Simulation summary

At the DFT (PBEsol) level, H substituting for O (1-fold site) in α-V2O5 (Pmmn) (5% H) (remark: doubtful: the moment doesn't fit the electron count, so bands are partly filled on this k-mesh) shows a net spin moment of the cell of 0.879 μB and a largest spin moment on one atom of 0.170 μB.

At the LAK level, the neutral V$_{\mathrm{As}}$ defect (site 4 of 4) in Al$_{7}$P$_{3}$As$_{4}$ (No. 160) (calculated in a cell of 42 atoms) (remark: doubtful) shows a net spin moment of the cell of 0.333 μB and a largest spin moment on one atom of 0.022 μB.